Calculated properties

We ran r2SCAN-D4/SMD//B3LYP-D4 with no outer waters on the aqueous conversion of [Pd(CH2N5)(CH3N5)(OH)(H2O)] (square planar, singlet, ligand bound by 2 ring N, protonated at ring N) to [Pd(CH2N5)2(H2O)2] (square planar, singlet, ligand bound by 2 ring N) (balanced by liquid water; ligand, in any protonation state: 5-aminotetrazolate) (remark: not checked against measurements) and found that its ΔG°(25 °C) is 5.9 kJ mol⁻¹.